crystal, symmetry, functional, calculated lowest direct bandgap [eV]
orthorhombic ordered HfSn0.5Si0.5O4, Cmm2, DFT (PBE), 2.728